a 6-layer stack of BN in Ab Ca Ab Bc Ca Ab stacking (sites lettered from the bottom, anions in capitals) was studied in rev-vdW-DF2 with spin-orbit coupling (remark: not checked against measurements), where its atom-averaged electrostatic potential of layer 2 minus that of layer 1 (counting from the bottom) equals -102.9 mV, its atom-averaged electrostatic potential of layer 3 minus that of layer 2 (counting from the bottom) equals 138.0 mV, its atom-averaged electrostatic potential of layer 4 minus that of layer 3 (counting from the bottom) equals 141.9 mV, its atom-averaged electrostatic potential of layer 5 minus that of layer 4 (counting from the bottom) equals 140.0 mV and its atom-averaged electrostatic potential of layer 6 minus that of layer 5 (counting from the bottom) equals 108.0 mV.